amorphous InGaZnO4 generated with a cooling rate of 3 K/ps, In atom (bonded to 6 O; 2.60 Å from the defect) at interstitial H (charge +1; as a hydroxyl; nearest metals Ga at 2.5 Å, Ga at 2.6 Å, In at 2.6 Å, In at 2.7 Å and In at 2.7 Å)
functional: r2SCAN
remark: such values missed their lab check, which had only other elements; a learned potential made the glass
¹¹⁵In quadrupolar coupling constant C_Q: -382 MHz
EFG tensor asymmetry: 0.46